Simulation summary

| crystal | symmetry | system | theory | remark | result |
|---|---|---|---|---|---|
| Pb3GeO5 | P21 | interstitial Ge, in the growth that favours it most | r2SCAN with HSE06 band edges | further charges may be stable | formation energy with the Fermi level at midgap 1.93 eV |
| chalcopyrite copper indium selenide | I-42d | dilute Te impurity | r2SCAN meta-GGA | it replaces Se | solution energy at the solubility limit 0.13 eV; solute relaxation volume 10.4 Å³ per solute atom |